Calculated properties

formula  symmetry  theory  bulk modulus [GPa]
Al2ZnNi2  P4/mbm  HSE12s  141
MgCdSeTe  R3m  PET-MAD-S 1.6 (machine-learned potential)  42
RuSnPb  Ima2  HSE06  120
Al2Ti7HfN6  P3m1  MACE-MPA-0 (machine-learned potential)  209